Computed values

compound	case	theory	remark	result
gaseous LaCp2⁺	cation of: bis(cyclopentadienyl)lanthanum	ωB97M-V//ωB97X-D3(BJ)	-	lowest-energy spin multiplicity 1
gaseous [FeCl3]2	-	ωB97M-V//PBE0-D3(BJ)	spin-contaminated; a ground state's spin is unsure	spin multiplicity 2S+1 of the electronic ground state 1